According to r²SCAN+rVV10, single H atom on free-standing 1L h-BN with a four-atom vacancy of one B plus its three first neighbours (remark: r2SCAN+rVV10 missed the one such barrier measured; bonds of the sheet break open) has an energy of the membrane-crossing transition state relative to the separated atom and sheet of -1.59 eV, a transition-state energy for crossing the sheet vs. ½ H$_2$ of 0.74 eV and a ΔE$_{TS}$ (permeation, pristine-sheet adatom reference) of -1.52 eV.